{"compound": "β-PbF2", "system": "+2.4% biaxial (001) strain at constant perpendicular cell length", "method": "DFT-PBE", "mean distance to the nearest neighbour [Å]": 2.637, "shortest distance from Pb to its first shell of neighbours [Å]": 2.637, "longest distance from Pb to its first shell of neighbours [Å]": 2.637}
{"compound": "L12 Pt3Sn", "space_group": "Pm-3m, cubic", "system": "-2.25% biaxial (110) strain at constant perpendicular cell length", "method": "DFT-PBEsol", "mean distance to the nearest neighbour [Å]": 2.769, "shortest distance from Sn to its first shell of neighbours [Å]": 2.769, "longest distance from Sn to its first shell of neighbours [Å]": 2.833}
{"compound": "YScGa2O6", "space_group": "P21/c", "system": "-3% biaxial strain in the (001) plane, other dimensions held", "method": "DFT-PBEsol", "mean distance to the nearest neighbour [Å]": 1.878, "shortest distance from O to its first shell of neighbours [Å]": 1.811, "longest distance from O to its first shell of neighbours [Å]": 2.193}
{"compound": "Sn2GeSi3N8", "space_group": "Pm", "system": "-3% biaxial strain in the (001) plane, other dimensions held", "method": "DFT-PBEsol", "mean distance to the nearest neighbour [Å]": 1.773, "shortest distance from Sn to its first shell of neighbours [Å]": 1.953, "longest distance from Sn to its first shell of neighbours [Å]": 2.078}
{"compound": "Mo1 O3", "system": "two-dimensional (2D) nanosheet, isotropic in-plane strain of -1%", "method": "DFT (r2SCAN)", "mean distance to the nearest neighbour [Å]": 1.756, "height between the outermost atoms [Å]": 6.359, "shortest distance from O to its first shell of neighbours [Å]": 1.670, "longest distance from O to its first shell of neighbours [Å]": 1.925}
{"compound": "GaS", "system": "sheet, +6% uniaxial strain in its plane, at right angles to a shortest lattice vector", "method": "DFT-PBE", "mean distance to the nearest neighbour [Å]": 2.381, "height between the outermost atoms [Å]": 4.583, "shortest distance from S to its first shell of neighbours [Å]": 2.381, "longest distance from S to its first shell of neighbours [Å]": 2.432, "transverse strain in the plane [%]": -1.124}
{"compound": "ordered WSe1.5S0.5", "system": "two-dimensional (2D) nanosheet, isotropic in-plane strain of -1%", "method": "DFT-PBE", "mean distance to the nearest neighbour [Å]": 2.475, "height between the outermost atoms [Å]": 3.466, "shortest distance from W to its first shell of neighbours [Å]": 2.408, "longest distance from W to its first shell of neighbours [Å]": 2.548}
{"compound": "La1 O4 Ta1", "space_group": "P-4m2, tetragonal", "system": "at the lattice parameters of YTaO4", "method": "DFT-PBEsol", "mean distance to the nearest neighbour [Å]": 2.148, "mean distance from the La site to its 4 nearest neighbours [Å]": 2.333}
{"compound": "O3 Pb1 Ti1", "space_group": "Pm-3m, cubic", "system": "at the lattice parameters of PbHfO3", "method": "DFT (LDA)", "mean distance to the nearest neighbour [Å]": 2.200, "mean distance from the Ti site to its 6 nearest neighbours [Å]": 2.032}
{"compound": "cubic AlP", "system": "+1.6% biaxial (111) strain at constant perpendicular cell length", "method": "DFT-PBE", "mean distance to the nearest neighbour [Å]": 2.397, "shortest distance from Al to its first shell of neighbours [Å]": 2.397, "longest distance from Al to its first shell of neighbours [Å]": 2.413}
{"compound": "α-Ga", "system": "+3.6% biaxial (100) strain at constant perpendicular cell length", "method": "DFT-PBE", "mean distance to the nearest neighbour [Å]": 2.621, "shortest distance from Ga to its first shell of neighbours [Å]": 2.621, "longest distance from Ga to its first shell of neighbours [Å]": 2.854}
{"compound": "zinc-blende GaN", "space_group": "F-43m", "system": "+3% biaxial strain in the (110) plane, other dimensions held", "method": "DFT (r2SCAN)", "mean distance to the nearest neighbour [Å]": 1.976, "shortest distance from N to its first shell of neighbours [Å]": 1.976, "longest distance from N to its first shell of neighbours [Å]": 1.998}